First-principles data

B1WC gives C10H10Au2Cl2N2S2 [P-1] a theoretical band-gap energy of 3.21 eV.
PBEsol predicts that Ti2MgO4 spinel [Fd-3m] (+2.4% uniaxial strain along [111]) has a cell volume per atom of 10.8 Å3/atom.